Computed values

At the r2SCAN meta-GGA level, Be2Hf5C4 [P63/mmc, no. 194] shows a magnetic moment per atom of 0.00 μ_B/atom.

At the r2SCAN meta-GGA level, the (001) surface of CuLuS2 [Pnma, no. 62] shows a surface energy σ of 0.59 J/m².

According to r2SCAN+rVV10, TaK3S4 [Pnma, no. 62] has a calculated band gap Eg of 3.09 eV.

According to r2SCAN+rVV10, the (112) surface of InAlSb2 [P-4m2] has an ionization energy of 4.96 eV.

According to r2SCAN meta-GGA, the (102) surface of RhIrP [P4/nmm] has a work function φ of 4.71 eV.

According to r2SCAN meta-GGA, the (001) surface of Pt2Ta8C7 [P4/mmm, no. 123] has a ΔE_F* (r2SCAN) of -1.58 eV.

At the r2SCAN+rVV10 level, GaZn4SbSe8 [P-4, no. 81] shows a magnetic moment per atom of 0.00 μ_B/atom.

At the r2SCAN meta-GGA level, the (101) surface of GaBeMg [Pnma, no. 62] shows a surface energy σ of 0.95 J/m².

According to r2SCAN+rVV10, LaCa2N2 [P-3m1, no. 164] has a crystal density of 3.74 g/cc, an E_compound − E_competing phases of 22 meV per atom, a cohesive energy Ec of 4.82 eV per atom and a density of states at the Fermi level of 0.17 per eV per atom.

At the HSE06 hybrid DFT level, Ru3Sr2O8 [C2/m, no. 12] shows a calculated smallest direct gap of 1.94 eV.

At the r2SCAN+rVV10 level, the (110) surface of LaPr2AlN4 [Ima2] shows a surface energy σ of 1.25 J/m².

At the HSE06 hybrid DFT level, MgHfO3 [R-3] shows a magnetic moment per atom of 0.00 μ_B/atom.